DFT results

With r²SCAN, we obtain for CsK2Tl3I6 (Cm) a density ρ of 4.693 g/cm^3, a mean nearest-neighbour distance of 3.511 Å, a lattice parameter along the a axis of 8.642 Å, a b of 14.91 Å, a c-axis length of 9.187 Å and an interaxial angle β in the conventional cell of 108.5 deg. Calculations on Ga₈As₇N (P3m1) with PBEsol yield a density ρ of 5.431 g/cm^3, a mean nearest-neighbour distance of 2.288 Å, a lattice parameter along the a axis of 7.790 Å, a c-axis length of 6.377 Å, a N–neighbour distance averaged over the 4 closest atoms of 2.044 Å and an As–neighbour distance averaged over the 4 closest atoms of 2.447 Å. Calculations on CdZnSn2O6 (R3) with HSE06 yield a density ρ of 6.977 g/cm^3, a mean nearest-neighbour distance of 2.058 Å, a lattice parameter along the a axis of 5.388 Å, a c-axis length of 14.52 Å and a mean distance d_avg of the 6 nearest atoms from the Cd site of 2.335 Å. With r²SCAN+D3(BJ), we obtain for Ag₂Au₂TeSe (Cmm2) a density ρ of 8.918 g/cm^3, a mean nearest-neighbour distance of 2.558 Å, a lattice parameter along the a axis of 7.795 Å, a b of 8.453 Å, a c-axis length of 4.613 Å and an Ag–neighbour distance averaged over the 6 closest atoms of 2.817 Å. Calculations on CaScCuTe3 (Cmcm) with r²SCAN yield a density ρ of 5.486 g/cm^3, a mean nearest-neighbour distance of 2.765 Å, a lattice parameter along the a axis of 4.175 Å, a b of 14.06 Å, a c-axis length of 10.96 Å and a mean distance d_avg of the 10 nearest atoms from the Ca site of 3.440 Å. With r²SCAN, we obtain for Mg₄Cu₃Ga (P4/mmm) a density ρ of 4.653 g/cm^3, a mean nearest-neighbour distance of 2.728 Å and a mean distance d_avg of the 8 nearest atoms from the Cu site of 2.712 Å. With r²SCAN, we obtain for AlScIn₂N₄ (R3̄m) a density ρ of 6.579 g/cm^3, a mean nearest-neighbour distance of 2.211 Å, a lattice parameter along the a axis of 3.174 Å, a c-axis length of 31.04 Å and a mean distance d_avg of the 6 nearest atoms from the Al site of 2.136 Å. Calculations on Mg₃Sc₄Rh (P4/mmm) with r²SCAN yield a density ρ of 3.402 g/cm^3, a mean nearest-neighbour distance of 3.014 Å, a lattice parameter along the a axis of 3.285 Å, a c-axis length of 16.08 Å and a mean distance d_avg of the 8 nearest atoms from the Rh site of 2.789 Å. With HSE06, we obtain for RaPbSe₂ (R3̄m) a density ρ of 7.139 g/cm^3, a mean nearest-neighbour distance of 3.209 Å, a lattice parameter along the a axis of 4.601 Å, a c-axis length of 22.50 Å and a mean distance d_avg of the 6 nearest atoms from the Pb site of 3.164 Å. With PBEsol, we obtain for double perovskite Ba₂HoSbO₆ ((001)-plane biaxial strain: -3%) (remark: not the ground state) a density ρ of 7.711 g/cm^3, a mean nearest-neighbour distance of 2.166 Å, a shortest center-to-vertex distance in the O coordination polyhedron of 1.944 Å, a largest O–ligand distance in the first coordination shell of 2.245 Å and a strain perpendicular to the (001) plane of 1.786 %. Calculations on CsCdHgGaSe₄ (C2) with r²SCAN yield a density ρ of 5.394 g/cm^3, a mean nearest-neighbour distance of 2.584 Å, a lattice parameter along the a axis of 10.51 Å, a b of 9.197 Å, a c-axis length of 6.765 Å and an interaxial angle β in the conventional cell of 128.5 deg. Calculations on MoCoPt₂ (Cmcm) with r²SCAN yield a density ρ of 15.87 g/cm^3, a mean nearest-neighbour distance of 2.674 Å, a lattice parameter along the a axis of 5.376 Å, a b of 9.672 Å, a c-axis length of 4.388 Å and a Co–neighbour distance averaged over the 12 closest atoms of 2.712 Å. With PBEsol, we obtain for AuMnS₂ (R3̄m) a density ρ of 7.969 g/cm^3, a mean nearest-neighbour distance of 2.282 Å, a lattice parameter along the a axis of 3.253 Å, a c-axis length of 21.55 Å and a mean distance d_avg of the 6 nearest atoms from the Mn site of 2.272 Å. Calculations on Ti2FeCoAl8 (I4/mmm) with PBEsol yield a density ρ of 4.169 g/cm^3, a mean nearest-neighbour distance of 2.600 Å, a lattice parameter along the a axis of 4.223 Å, a c-axis length of 19.04 Å and a mean distance d_avg of the 8 nearest atoms from the Ti site of 2.747 Å. Calculations on Sr₂SSe (R3m) with r²SCAN yield a density ρ of 4.035 g/cm^3, a mean nearest-neighbour distance of 3.058 Å, a lattice parameter along the a axis of 4.274 Å, a c-axis length of 22.34 Å and a minimum distance from Sr to any other atom of 3.024 Å. With r²SCAN, we obtain for Al₅As₃O₃ (Pmm2) a density ρ of 3.212 g/cm^3, a mean nearest-neighbour distance of 1.971 Å, a lattice parameter along the a axis of 3.591 Å, a b of 10.90 Å, a c-axis length of 5.386 Å and a mean distance d_avg of the 4 nearest atoms from the As site of 2.412 Å. Calculations on Lu2N (P-3m1) with r²SCAN yield a density ρ of 10.71 g/cm^3, a mean nearest-neighbour distance of 2.353 Å, a lattice parameter along the a axis of 3.394 Å, a c-axis length of 5.657 Å and a mean distance d_avg of the 3 nearest atoms from the Lu site of 2.353 Å. Calculations on RbNa₄AuP₂ (R3̄m) with HSE06 yield a density ρ of 3.478 g/cm^3, a mean nearest-neighbour distance of 2.832 Å, a lattice parameter along the a axis of 4.968 Å, a c-axis length of 29.24 Å and a mean radius of the first coordination shell around the sodium site of 3.263 Å. Calculations on Pt₆SiGe (I4̄2m) with PBEsol yield a density ρ of 17.86 g/cm^3, a mean nearest-neighbour distance of 2.505 Å, a lattice parameter along the a axis of 5.464 Å, a c-axis length of 7.916 Å and a mean distance d_avg of the 12 nearest atoms from the Si site of 2.766 Å. With r²SCAN, we obtain for GeSn₆C (P3m1) a density ρ of 5.776 g/cm^3, a mean nearest-neighbour distance of 2.544 Å, a lattice parameter along the a axis of 4.280 Å, a c-axis length of 14.45 Å and a mean radius of the first coordination shell around the tin site of 2.692 Å. Calculations on MgZrAu₂Si₂ (P6̄m2) with r²SCAN yield a density ρ of 8.930 g/cm^3, a mean nearest-neighbour distance of 2.590 Å, a lattice parameter along the a axis of 4.167 Å, a c-axis length of 6.995 Å and a mean distance d_avg of the 14 nearest atoms from the Zr site of 3.040 Å. Calculations on Cs2CaCdSb2 (P-4m2) with r²SCAN yield a density ρ of 4.607 g/cm^3, a mean nearest-neighbour distance of 3.369 Å, a lattice parameter along the a axis of 5.137 Å, a c-axis length of 9.039 Å and a mean distance d_avg of the 4 nearest atoms from the Sb site of 3.086 Å. Calculations on Ti₄WIn₃ (P4/mmm) with r²SCAN yield a density ρ of 8.157 g/cm^3, a mean nearest-neighbour distance of 2.851 Å, a lattice parameter along the a axis of 3.220 Å, a c-axis length of 14.13 Å and a mean distance d_avg of the 14 nearest atoms from the In site of 3.123 Å. Calculations on Mg2AlNbO6 (R3) with PBEsol yield a density ρ of 4.363 g/cm^3, a mean nearest-neighbour distance of 1.925 Å, a lattice parameter along the a axis of 5.074 Å, a c-axis length of 13.55 Å and a mean distance d_avg of the 3 nearest atoms from the Al site of 1.868 Å. With r²SCAN, we obtain for Al₄SiGe₃P₄ (Cm) a density ρ of 3.121 g/cm^3, a mean nearest-neighbour distance of 2.375 Å, a lattice parameter along the a axis of 19.43 Å, a b of 3.902 Å, a c-axis length of 6.751 Å and an interaxial angle β in the conventional cell of 96.64 deg. Calculations on Nb₈In (Fmmm) with r²SCAN yield a density ρ of 8.610 g/cm^3, a mean nearest-neighbour distance of 2.833 Å, a lattice parameter along the a axis of 4.677 Å, a b of 9.936 Å, a c-axis length of 14.24 Å and a mean distance d_avg of the 14 nearest atoms from the In site of 3.072 Å. With r²SCAN, we obtain for InBiS2 (P2/c) a density ρ of 6.246 g/cm^3, a mean nearest-neighbour distance of 2.641 Å, a lattice parameter along the a axis of 8.710 Å, a b of 3.738 Å, a c-axis length of 6.539 Å and an interaxial angle β in the conventional cell of 104.3 deg. Calculations on Li2Be2PBi (P4mm) with r²SCAN yield a density ρ of 4.684 g/cm^3, a mean nearest-neighbour distance of 2.460 Å, a lattice parameter along the a axis of 3.869 Å, a c-axis length of 6.439 Å and a mean distance d_avg of the 4 nearest atoms from the Bi site of 2.548 Å. With r²SCAN, we obtain for LiAuSb₂ (C2/m) a density ρ of 8.354 g/cm^3, a mean nearest-neighbour distance of 2.787 Å, a lattice parameter along the a axis of 7.476 Å, a b of 4.319 Å, a c-axis length of 5.509 Å and an interaxial angle β in the conventional cell of 90.08 deg. Calculations on In₂PBi (P3m1) with r²SCAN yield a density ρ of 6.146 g/cm^3, a mean nearest-neighbour distance of 2.690 Å, a lattice parameter along the a axis of 4.451 Å, a c-axis length of 22.19 Å and a mean distance d_avg of the 4 nearest atoms from the Bi site of 2.851 Å. Calculations on WTi3C4 (Amm2) with r²SCAN yield a density ρ of 5.987 g/cm^3, a mean nearest-neighbour distance of 1.995 Å, a lattice parameter along the a axis of 3.325 Å, a b of 6.639 Å, a c-axis length of 9.434 Å and a mean distance d_avg of the 4 nearest atoms from the Ti site of 2.052 Å. Calculations on Ca2GaSbO6 (I4/m) with r²SCAN yield a density ρ of 5.318 g/cm^3, a mean nearest-neighbour distance of 2.060 Å, a lattice parameter along the a axis of 5.397 Å, a c-axis length of 7.881 Å and a Ca–neighbour distance averaged over the 12 closest atoms of 2.743 Å.